Calculated properties

With r2SCAN, we obtain for SrPdAgIn (R3m) a nearest neighbours (Pd–In) of 2.73 Å, a nearest neighbours (Ag–In) of 2.82 Å and a nearest neighbours (Sr–Pd) of 3.08 Å. With r2SCAN+U, we obtain for RbCoSbF₆ (P3) a nearest neighbours (Co–F) of 1.99 Å, a nearest neighbours (Sb–F) of 2.07 Å and a nearest neighbours (Rb–F) of 2.77 Å. With r2SCAN+U, we obtain for NaNpBr4 (Imma) a nearest neighbours (Np–Br) of 2.86 Å and a nearest neighbours (Na–Br) of 2.93 Å. With r2SCAN, we obtain for Ta₄InGaC₂ (P-6m2) a nearest neighbours (Ta–C) of 2.18 Å, a nearest neighbours (Ta–Ga) of 2.80 Å and a nearest neighbours (Ta–In) of 3.02 Å. With r2SCAN+rVV10, we obtain for Ba₂Sr₅Bi₃P₂ (I4/mmm) a nearest neighbours (Sr–P) of 2.84 Å, a nearest neighbours (Ba–P) of 3.12 Å, a nearest neighbours (Ba–Bi) of 3.57 Å and a nearest neighbours (Sr–Bi) of 3.63 Å. With r2SCAN+U, we obtain for LiSrTiF₆ (Cc) a nearest neighbours (Ti–F) of 1.94 Å, a nearest neighbours (Li–F) of 2.00 Å and a nearest neighbours (Sr–F) of 2.42 Å. With r2SCAN+rVV10, we obtain for Ag2Te2S (C2/m) a nearest neighbours (Te–S) of 2.43 Å, a nearest neighbours (Ag–S) of 2.50 Å and a nearest neighbours (Ag–Te) of 2.72 Å. With r2SCAN+U, we obtain for InGa₂MoO₆ (C2/c) a nearest neighbours (Ga–O) of 1.82 Å, a nearest neighbours (In–O) of 2.10 Å and a nearest neighbours (Mo–O) of 2.12 Å. Calculations on FeCoPt (Imm2) with r2SCAN yield a nearest neighbours (Fe–Co) of 2.44 Å and a nearest neighbours (Fe–Pt) of 2.62 Å. Calculations on LaCu₂As₂ (P4/nmm) with r2SCAN yield a nearest neighbours (Cu–As) of 2.39 Å and a nearest neighbours (La–As) of 3.24 Å. With r2SCAN+U, we obtain for Tl₃UF₇ (Cm) a nearest neighbours (U–F) of 2.20 Å and a nearest neighbours (Tl–F) of 2.53 Å. Calculations on Sr₂ZnGa (P2₁/m) with r2SCAN yield a nearest neighbours (Zn–Ga) of 2.62 Å and a nearest neighbours (Sr–Zn) of 3.22 Å.